Q: What does PBE+D3 give for Rb4ClF3 in Pm-3m?
A: The electron effective mass m* is 0.48 m0.

Task: estimate the DFT-r2SCAN result for BaSrHfTiO6 in Pmmm (remark: doubtful: the cell and its end members may not have kept one structure).
Answer: enthalpy of mixing ΔH_mix from the P4/mmm end members BaSrTi2O6 and BaSrHf2O6 11.65 meV per atom

Q: What does DFT-PBEsol give for the (11-20) facet of Pd-In-Sn compound PdInSn2 in P-3m1 (8.9 Å slab)?
A: The surface energy is 0.7 J m-2.

Q: What does DFT-PBEsol give for the (010) W2MoGeSi5 surface in Cm (9.1 Å slab)?
A: The surface energy is 2.4 J m-2.

Q: What does DFT-PBE give for the (11-20) Ga5P3As2 surface in R3m (4.0 Å slab)?
A: The electron affinity is 3.7 eV.

Task: estimate the DFT-r2SCAN result for the indium manganese iron oxide In2MnFeO6 in P-6m2 (remark: not the ground state).
Answer: N(E) within ~0.4 eV of EF 0.079 states/eV per atom, degree of spin polarisation around EF -31.65 % and largest atomic spin magnetic moment 3.817 μB

Task: estimate the DFT-PBEsol result for a neutral missing Si atom in tantalum nickel silicide Ta3Ni2Si in Fd-3m (calculated in a cell of 24 atoms).
Answer: average displacement of first-nearest-neighbor atoms away from the defect site -0.040 Å and maximum host-atom displacement 0.057 Å

Task: estimate the DFT-PBE result for the (001) facet of gallium chloride GaCl2 in Pnna (14.2 Å slab).
Answer: electron affinity 3.3 eV